Calculated properties

Within r²SCAN, AgY$_{5}$S$_{4}$ (space group C2/m) is found to have a bare plasma frequency ω$_{pl}$ of 2.88 eV, a √⟨v_F²⟩ of 3.79 ×10⁵ m/s, a ρλ of 23.8 ×10⁻¹⁶ Ω m², a smallest intraband plasma frequency of 2.52 eV, a maximum plasma energy ħω_p of 3.07 eV and a ρ$_{0λ}$ along the best axis of 21.4 ×10⁻¹⁶ Ω m². Bi$_{4}$In$_{2}$SrBa$_{2}$ (space group C2/m) was studied in r²SCAN+rVV10, where its bare plasma frequency ω$_{pl}$ equals 2.90 eV, its √⟨v_F²⟩ equals 7.70 ×10⁵ m/s, its ρλ equals 46.8 ×10⁻¹⁶ Ω m², its smallest intraband plasma frequency equals 0.76 eV, its maximum plasma energy ħω_p equals 3.58 eV and its ρ$_{0λ}$ along the best axis equals 29.8 ×10⁻¹⁶ Ω m².